Relaxed structures from a DFT study of Cr on Ga's site at the perfect basal screw dislocation in GaN (P63mc)

They can include metastable forms and reference structures, such as a clean host or a free molecule. Learned potentials proposed many of the starting structures, and made any amorphous part.

The defect in the perfect supercell (CrGa287N288, charge +1, net moment 2 μB), relaxed in r2SCAN:
576
Lattice="16.5425 -15.5511 0 16.5425 15.5511 0 0 0 12.7345" pbc="T T T"
N 18.381 -13.689 0
Ga 14.697 -12.957 0
N 14.705 -11.012 0
N 20.211 -11.028 0
Ga 12.864 -10.37 0
Ga 18.38 -10.369 0
N 12.869 -8.419 0
N 18.38 -8.424 0
N 23.893 -8.42 0
Ga 9.192 -7.781 0
Ga 14.706 -7.78 0
Ga 20.218 -7.778 0
N 9.192 -5.827 0
N 14.706 -5.829 0
N 20.218 -5.828 0
N 25.731 -5.827 0
Ga 7.356 -5.191 0
Ga 12.868 -5.189 0
Ga 18.38 -5.186 0
Ga 23.892 -5.188 0
N 7.352 -3.235 0
N 12.867 -3.236 0
N 18.38 -3.235 0
N 23.894 -3.236 0
N 29.409 -3.236 0
Ga 3.675 -2.624 0
Ga 9.194 -2.598 0
Ga 14.706 -2.595 0
Ga 20.218 -2.595 0
Ga 25.73 -2.597 0
N 3.617 -0.624 0
N 9.186 -0.644 0
N 14.704 -0.643 0
N 20.219 -0.642 0
N 25.734 -0.644 0
N 31.245 -0.645 0
Cr 1.839 -0.028 0
Ga 7.355 -0.003 0
Ga 12.867 -0.004 0
Ga 18.381 -0.003 0
Ga 23.894 -0.005 0
Ga 29.397 -0.004 0
N 7.351 1.948 0
N 12.865 1.949 0
N 23.895 1.949 0
N 29.41 1.947 0
N 18.381 1.951 0
Ga 3.697 2.581 0
Ga 9.194 2.588 0
Ga 14.704 2.587 0
Ga 20.219 2.588 0
Ga 25.732 2.587 0
N 9.188 4.54 0
N 14.703 4.542 0
N 20.219 4.543 0
N 25.734 4.54 0
Ga 7.353 5.181 0
Ga 12.865 5.179 0
Ga 18.381 5.179 0
Ga 23.895 5.179 0
N 12.865 7.134 0
N 18.381 7.136 0
N 23.896 7.133 0
Ga 9.189 7.771 0
Ga 14.703 7.769 0
Ga 20.221 7.767 0
N 14.704 9.728 0
N 20.22 9.727 0
Ga 18.38 10.344 0
Ga 12.862 10.36 0
N 18.381 12.31 0
Ga 14.697 12.95 0
N 0.948 -0.624 1.542
N 15.622 -13.604 1.591
Ga 17.452 -12.971 1.608
N 11.949 -11.012 1.592
N 17.465 -11.028 1.586
Ga 15.623 -10.373 1.591
Ga 21.137 -10.372 1.592
N 10.111 -8.419 1.592
N 15.627 -8.424 1.592
N 21.135 -8.424 1.59
Ga 11.949 -7.78 1.592
Ga 17.462 -7.778 1.592
Ga 22.975 -7.78 1.592
N 6.434 -5.825 1.592
N 11.949 -5.827 1.592
N 17.462 -5.828 1.591
N 22.974 -5.828 1.592
Ga 10.112 -5.189 1.592
Ga 15.624 -5.187 1.592
Ga 21.137 -5.187 1.592
Ga 26.649 -5.19 1.592
N 4.593 -3.228 1.589
N 10.11 -3.236 1.592
N 15.624 -3.235 1.592
N 21.137 -3.235 1.592
N 26.651 -3.236 1.592
Ga 6.438 -2.601 1.591
Ga 11.95 -2.597 1.592
Ga 17.462 -2.595 1.592
Ga 22.974 -2.596 1.592
Ga 28.486 -2.599 1.592
N 6.421 -0.645 1.586
N 11.946 -0.644 1.591
N 17.462 -0.642 1.592
N 22.976 -0.643 1.592
N 28.491 -0.645 1.592
Ga 4.601 0.005 1.613
Ga 10.111 -0.005 1.591
Ga 15.624 -0.004 1.592
Ga 21.137 -0.004 1.592
Ga 26.649 -0.005 1.592
Ga 32.143 0.005 1.585
N 4.595 1.947 1.594
N 10.108 1.948 1.592
N 15.623 1.95 1.592
N 26.653 1.948 1.592
N 21.138 1.95 1.592
Ga 6.441 2.591 1.593
Ga 11.948 2.587 1.592
Ga 17.462 2.588 1.592
Ga 22.976 2.587 1.592
Ga 28.487 2.588 1.592
N 6.431 4.539 1.591
N 11.946 4.541 1.592
N 17.461 4.543 1.592
N 22.977 4.542 1.592
Ga 10.109 5.179 1.592
Ga 15.623 5.178 1.592
Ga 21.138 5.178 1.592
Ga 26.652 5.179 1.592
N 10.107 7.132 1.592
N 15.622 7.134 1.592
N 21.139 7.134 1.592
Ga 11.945 7.77 1.592
Ga 17.46 7.767 1.593
Ga 22.978 7.769 1.592
N 11.946 9.724 1.592
N 17.46 9.726 1.593
Ga 15.62 10.358 1.592
Ga 21.141 10.358 1.593
N 15.626 12.322 1.591
Ga 17.462 12.928 1.59
N 18.382 -13.605 3.185
Ga 14.699 -12.96 3.189
N 14.707 -11.012 3.183
N 20.218 -11.012 3.184
Ga 12.866 -10.37 3.184
Ga 18.381 -10.372 3.184
N 12.868 -8.42 3.183
N 18.38 -8.424 3.182
N 23.892 -8.42 3.183
Ga 9.192 -7.781 3.184
Ga 14.705 -7.78 3.184
Ga 20.218 -7.78 3.183
N 9.192 -5.827 3.184
N 14.706 -5.828 3.183
N 20.218 -5.829 3.183
N 25.731 -5.827 3.184
Ga 7.356 -5.191 3.184
Ga 12.868 -5.188 3.184
Ga 18.381 -5.186 3.184
Ga 23.893 -5.188 3.184
N 7.351 -3.235 3.183
N 12.867 -3.236 3.184
N 18.381 -3.235 3.184
N 23.894 -3.235 3.183
N 29.41 -3.235 3.183
Ga 3.68 -2.602 3.188
Ga 9.193 -2.599 3.183
Ga 14.705 -2.596 3.184
Ga 20.218 -2.595 3.184
Ga 25.731 -2.597 3.184
N 3.676 -0.645 3.186
N 9.186 -0.645 3.182
N 14.704 -0.643 3.184
N 20.219 -0.642 3.184
N 25.734 -0.644 3.184
N 31.258 -0.645 3.178
Ga 1.855 0.005 3.2
Ga 7.353 -0.006 3.184
Ga 12.867 -0.004 3.184
Ga 18.381 -0.003 3.184
Ga 23.894 -0.005 3.184
Ga 29.407 -0.005 3.183
N 7.35 1.946 3.183
N 12.865 1.949 3.184
N 23.896 1.949 3.184
N 29.411 1.946 3.183
N 18.381 1.95 3.184
Ga 3.68 2.594 3.19
Ga 9.192 2.587 3.184
Ga 14.704 2.587 3.184
Ga 20.219 2.588 3.184
Ga 25.732 2.587 3.184
N 9.188 4.539 3.183
N 14.703 4.542 3.184
N 20.219 4.542 3.184
N 25.734 4.54 3.184
Ga 7.352 5.181 3.184
Ga 12.865 5.178 3.184
Ga 18.381 5.178 3.184
Ga 23.896 5.178 3.184
N 12.865 7.133 3.184
N 18.381 7.135 3.184
N 23.896 7.133 3.184
Ga 9.189 7.771 3.184
Ga 14.702 7.769 3.184
Ga 20.22 7.769 3.184
N 14.704 9.726 3.183
N 20.219 9.728 3.183
Ga 12.863 10.36 3.184
Ga 18.381 10.358 3.185
N 18.38 12.323 3.181
Ga 14.701 12.95 3.186
N 15.624 -13.604 4.775
Ga 17.458 -12.96 4.781
N 11.95 -11.012 4.775
N 17.462 -11.012 4.775
Ga 15.623 -10.369 4.776
Ga 21.139 -10.369 4.777
N 10.111 -8.419 4.775
N 15.624 -8.42 4.775
N 21.136 -8.419 4.775
Ga 11.949 -7.78 4.776
Ga 17.462 -7.779 4.775
Ga 22.975 -7.779 4.776
N 6.434 -5.827 4.775
N 11.949 -5.827 4.775
N 17.462 -5.828 4.775
N 22.975 -5.827 4.775
Ga 10.112 -5.189 4.776
Ga 15.624 -5.187 4.775
Ga 21.137 -5.187 4.775
Ga 26.649 -5.189 4.775
N 4.595 -3.236 4.775
N 10.109 -3.236 4.775
N 15.624 -3.235 4.775
N 21.137 -3.235 4.775
N 26.652 -3.236 4.775
Ga 6.437 -2.6 4.776
Ga 11.949 -2.597 4.775
Ga 17.462 -2.595 4.776
Ga 22.975 -2.596 4.775
Ga 28.488 -2.599 4.776
N 0.919 -0.645 4.767
N 6.433 -0.645 4.775
N 11.946 -0.644 4.775
N 17.461 -0.642 4.775
N 22.977 -0.643 4.776
N 28.495 -0.645 4.774
Ga 4.601 -0.005 4.782
Ga 10.11 -0.006 4.775
Ga 15.623 -0.004 4.776
Ga 21.138 -0.004 4.776
Ga 26.652 -0.005 4.775
Ga 32.164 -0.002 4.777
N 4.595 1.946 4.776
N 10.108 1.947 4.775
N 15.623 1.95 4.775
N 21.138 1.95 4.776
N 26.654 1.947 4.775
Ga 6.436 2.589 4.777
Ga 11.948 2.587 4.775
Ga 17.461 2.588 4.776
Ga 22.976 2.587 4.776
Ga 28.488 2.587 4.776
N 6.432 4.539 4.775
N 11.946 4.54 4.775
N 17.461 4.542 4.775
N 22.977 4.541 4.775
Ga 10.109 5.179 4.775
Ga 15.623 5.178 4.775
Ga 21.138 5.178 4.776
Ga 26.652 5.179 4.775
N 10.107 7.132 4.775
N 15.623 7.134 4.775
N 21.139 7.134 4.775
Ga 11.945 7.769 4.775
Ga 17.461 7.769 4.776
Ga 22.978 7.769 4.776
N 11.946 9.724 4.775
N 17.461 9.727 4.775
Ga 15.621 10.359 4.776
Ga 21.141 10.358 4.777
N 15.623 12.316 4.775
Ga 17.458 12.949 4.777
N 18.381 -13.606 6.367
Ga 14.701 -12.962 6.367
N 14.706 -11.012 6.367
N 20.218 -11.012 6.367
Ga 12.866 -10.371 6.367
Ga 18.381 -10.368 6.367
N 12.868 -8.419 6.367
N 18.38 -8.419 6.367
N 23.893 -8.419 6.367
Ga 9.193 -7.781 6.367
Ga 14.705 -7.778 6.367
Ga 20.218 -7.778 6.367
N 9.192 -5.828 6.367
N 14.706 -5.827 6.367
N 20.218 -5.827 6.367
N 25.732 -5.827 6.367
Ga 7.356 -5.191 6.367
Ga 12.868 -5.188 6.367
Ga 18.38 -5.187 6.367
Ga 23.893 -5.188 6.367
N 7.353 -3.236 6.367
N 12.866 -3.235 6.367
N 18.38 -3.235 6.367
N 23.895 -3.235 6.367
N 29.409 -3.236 6.367
Ga 3.678 -2.601 6.367
Ga 9.193 -2.598 6.367
Ga 14.705 -2.596 6.367
Ga 20.218 -2.596 6.367
Ga 25.732 -2.597 6.367
N 3.674 -0.646 6.367
N 9.19 -0.645 6.367
N 14.704 -0.643 6.367
N 20.219 -0.643 6.367
N 25.736 -0.644 6.367
N 31.251 -0.645 6.367
Ga 1.84 -0.005 6.367
Ga 7.356 -0.006 6.367
Ga 12.866 -0.005 6.367
Ga 18.381 -0.004 6.367
Ga 23.895 -0.005 6.367
Ga 29.408 -0.005 6.367
N 7.351 1.947 6.367
N 12.865 1.949 6.367
N 23.896 1.949 6.367
N 29.41 1.947 6.367
N 18.381 1.95 6.367
Ga 3.677 2.59 6.367
Ga 9.192 2.587 6.367
Ga 14.704 2.587 6.367
Ga 20.219 2.588 6.367
Ga 25.733 2.587 6.367
N 9.189 4.539 6.367
N 14.703 4.542 6.367
N 20.219 4.542 6.367
N 25.735 4.54 6.367
Ga 7.353 5.18 6.367
Ga 12.865 5.178 6.367
Ga 18.381 5.178 6.367
Ga 23.896 5.178 6.367
N 12.865 7.133 6.367
N 18.381 7.134 6.367
N 23.897 7.132 6.367
Ga 9.189 7.771 6.367
Ga 14.702 7.768 6.367
Ga 20.219 7.768 6.367
N 14.703 9.724 6.367
N 20.219 9.725 6.367
Ga 12.864 10.36 6.367
Ga 18.381 10.359 6.367
N 18.38 12.317 6.367
Ga 14.701 12.951 6.367
N 15.624 -13.604 7.959
Ga 17.458 -12.96 7.953
N 11.95 -11.012 7.959
N 17.462 -11.012 7.96
Ga 15.623 -10.369 7.958
Ga 21.139 -10.369 7.957
N 10.111 -8.419 7.959
N 15.624 -8.42 7.959
N 21.136 -8.419 7.959
Ga 11.949 -7.78 7.959
Ga 17.462 -7.779 7.959
Ga 22.975 -7.779 7.959
N 6.434 -5.827 7.959
N 11.949 -5.827 7.959
N 17.462 -5.828 7.96
N 22.975 -5.827 7.959
Ga 10.112 -5.189 7.959
Ga 15.624 -5.187 7.959
Ga 21.137 -5.187 7.959
Ga 26.649 -5.189 7.959
N 4.595 -3.236 7.959
N 10.109 -3.236 7.96
N 15.624 -3.235 7.959
N 21.137 -3.235 7.959
N 26.652 -3.236 7.959
Ga 6.437 -2.6 7.958
Ga 11.949 -2.597 7.959
Ga 17.462 -2.595 7.959
Ga 22.975 -2.596 7.959
Ga 28.488 -2.599 7.958
N 0.919 -0.645 7.967
N 6.433 -0.645 7.959
N 11.946 -0.644 7.96
N 17.461 -0.642 7.959
N 22.977 -0.643 7.959
N 28.495 -0.645 7.96
Ga 4.601 -0.005 7.952
Ga 10.11 -0.006 7.96
Ga 15.623 -0.004 7.959
Ga 21.138 -0.004 7.959
Ga 26.652 -0.005 7.959
Ga 32.164 -0.002 7.957
N 4.595 1.946 7.959
N 10.108 1.947 7.959
N 15.623 1.95 7.959
N 21.138 1.95 7.959
N 26.654 1.947 7.959
Ga 6.436 2.589 7.958
Ga 11.948 2.587 7.959
Ga 17.461 2.588 7.959
Ga 22.976 2.587 7.959
Ga 28.488 2.587 7.958
N 6.432 4.539 7.959
N 11.946 4.54 7.959
N 17.461 4.542 7.959
N 22.977 4.541 7.959
Ga 10.109 5.179 7.959
Ga 15.623 5.178 7.959
Ga 21.138 5.178 7.959
Ga 26.652 5.179 7.959
N 10.107 7.132 7.959
N 15.623 7.134 7.959
N 21.139 7.134 7.959
Ga 11.945 7.769 7.959
Ga 17.461 7.769 7.959
Ga 22.978 7.769 7.959
N 11.946 9.724 7.959
N 17.461 9.727 7.959
Ga 15.621 10.359 7.958
Ga 21.141 10.358 7.958
N 15.623 12.316 7.959
Ga 17.458 12.949 7.957
N 18.382 -13.604 9.548
Ga 14.699 -12.96 9.545
Ga 3.68 -2.601 9.546
N 3.677 -0.645 9.549
Ga 1.854 0.005 9.535
Ga 7.353 -0.005 9.55
Ga 3.68 2.594 9.545
Ga 18.381 10.358 9.549
Ga 14.701 12.95 9.548
N 14.707 -11.012 9.551
N 20.218 -11.012 9.55
Ga 12.866 -10.37 9.551
Ga 18.381 -10.372 9.55
N 12.868 -8.419 9.551
N 18.379 -8.424 9.553
N 23.892 -8.42 9.551
Ga 9.192 -7.781 9.551
Ga 14.706 -7.78 9.551
Ga 20.218 -7.78 9.551
N 9.192 -5.827 9.551
N 14.706 -5.828 9.552
N 20.218 -5.829 9.551
N 25.731 -5.827 9.551
Ga 7.356 -5.191 9.55
Ga 12.868 -5.188 9.551
Ga 18.381 -5.186 9.551
Ga 23.893 -5.188 9.551
N 7.351 -3.235 9.552
N 12.867 -3.236 9.551
N 18.381 -3.235 9.551
N 23.894 -3.235 9.551
N 29.41 -3.235 9.551
Ga 9.193 -2.599 9.551
Ga 14.705 -2.596 9.551
Ga 20.218 -2.595 9.551
Ga 25.731 -2.597 9.55
N 9.186 -0.645 9.553
N 14.704 -0.643 9.551
N 20.219 -0.642 9.551
N 25.734 -0.644 9.55
N 31.258 -0.645 9.556
Ga 12.867 -0.004 9.551
Ga 18.381 -0.003 9.551
Ga 23.894 -0.005 9.55
Ga 29.407 -0.005 9.551
N 7.35 1.946 9.551
N 12.865 1.949 9.551
N 23.896 1.949 9.551
N 29.411 1.946 9.551
N 18.381 1.95 9.551
Ga 9.192 2.587 9.551
Ga 14.704 2.587 9.551
Ga 20.219 2.588 9.551
Ga 25.732 2.587 9.55
N 9.188 4.539 9.551
N 14.703 4.542 9.551
N 20.219 4.542 9.551
N 25.734 4.54 9.551
Ga 7.352 5.181 9.55
Ga 12.865 5.178 9.551
Ga 18.381 5.178 9.55
Ga 23.896 5.178 9.551
N 12.865 7.133 9.551
N 18.381 7.135 9.55
N 23.896 7.133 9.551
Ga 9.189 7.771 9.551
Ga 14.702 7.769 9.55
Ga 20.22 7.769 9.55
N 14.703 9.726 9.551
N 20.219 9.728 9.551
Ga 12.863 10.36 9.55
N 18.38 12.323 9.553
N 15.622 -13.604 11.143
Ga 17.452 -12.971 11.126
N 11.949 -11.012 11.143
N 17.465 -11.028 11.148
Ga 15.623 -10.373 11.143
Ga 21.137 -10.372 11.142
N 10.111 -8.419 11.143
N 15.627 -8.424 11.143
N 21.135 -8.424 11.144
Ga 11.949 -7.78 11.143
Ga 17.462 -7.778 11.143
Ga 22.975 -7.78 11.143
N 6.434 -5.825 11.143
N 11.949 -5.827 11.143
N 17.462 -5.828 11.143
N 22.974 -5.828 11.143
Ga 10.112 -5.189 11.143
Ga 15.624 -5.187 11.143
Ga 21.137 -5.187 11.142
Ga 26.649 -5.19 11.142
N 4.593 -3.229 11.145
N 10.11 -3.236 11.143
N 15.624 -3.235 11.143
N 21.137 -3.235 11.143
N 26.651 -3.236 11.143
Ga 6.438 -2.601 11.143
Ga 11.95 -2.597 11.143
Ga 17.462 -2.595 11.143
Ga 22.974 -2.596 11.143
Ga 28.486 -2.599 11.142
N 6.421 -0.645 11.149
N 11.946 -0.644 11.143
N 17.462 -0.642 11.143
N 22.976 -0.643 11.143
N 28.491 -0.645 11.142
Ga 4.601 0.005 11.12
Ga 10.111 -0.005 11.143
Ga 15.624 -0.004 11.143
Ga 21.137 -0.004 11.143
Ga 26.649 -0.005 11.142
Ga 32.143 0.005 11.149
N 4.595 1.947 11.14
N 10.108 1.948 11.143
N 15.623 1.95 11.143
N 26.653 1.948 11.143
N 21.138 1.95 11.143
Ga 6.441 2.591 11.141
Ga 11.948 2.587 11.143
Ga 17.462 2.588 11.143
Ga 22.976 2.587 11.143
Ga 28.487 2.588 11.142
N 6.431 4.539 11.143
N 11.946 4.541 11.143
N 17.461 4.543 11.143
N 22.977 4.542 11.143
Ga 10.109 5.179 11.142
Ga 15.623 5.178 11.143
Ga 21.138 5.178 11.142
Ga 26.652 5.179 11.143
N 10.107 7.132 11.143
N 15.623 7.135 11.143
N 21.139 7.134 11.142
Ga 11.945 7.77 11.142
Ga 17.46 7.767 11.141
Ga 22.978 7.769 11.142
N 11.946 9.724 11.142
N 17.46 9.727 11.141
Ga 15.62 10.358 11.142
Ga 21.141 10.358 11.142
N 15.626 12.323 11.143
Ga 17.462 12.927 11.144
N 0.948 -0.623 11.192
